crystal  space group  system  theory  result
Rh2B  Pnma  (010) surface, 5.7 Å film  r²SCAN  density of states within about 0.2 eV of the Fermi energy 0.983 states/eV per atom
HfGeTe  -  slab model of the (100) surface, thickness ~10 Å, Si replacing the outermost Ge atoms  r²SCAN  density of states within about 0.2 eV of the Fermi energy 0.291 states/eV per atom
YSi2  -  (110) film, about 8 Å thick, with Lu for the outermost Y  HSE06  density of states within about 0.2 eV of the Fermi energy 0.370 states/eV per atom
(001)-oriented Mg$_3$ZnIn surface  C2/m  d$_{slab}$ = 9.3 Å  LDA  density of states within about 0.2 eV of the Fermi energy 0.397 states/eV per atom
(110)-oriented GdHg surface  Pm$\bar{3}$m  d$_{slab}$ = 15.7 Å  PBEsol  density of states within about 0.2 eV of the Fermi energy 1.471 states/eV per atom; spin polarisation in the vicinity of the Fermi level -5.59 %; maximum local spin moment 7.210 Bohr magnetons
(10$\bar{1}$0)-oriented ordered SrNi$_2$Ge$_{0.5}$Si$_{0.5}$ surface  P$\bar{3}$m1  d$_{slab}$ = 7.0 Å  GAM  density of states within about 0.2 eV of the Fermi energy 0.791 states/eV per atom
(11$\bar{2}$0)-oriented Ti$_4$InSnC$_2$ surface  P$\bar{6}$m2  d$_{slab}$ = 6.2 Å  HSE12s  density of states within about 0.2 eV of the Fermi energy 0.553 states/eV per atom
(100)-oriented TaCo$_3$ surface  I4/mmm  d$_{slab}$ = 3.6 Å  PBEsol  density of states within about 0.2 eV of the Fermi energy 1.582 states/eV per atom; spin polarisation in the vicinity of the Fermi level -38.40 %; maximum local spin moment 0.839 Bohr magnetons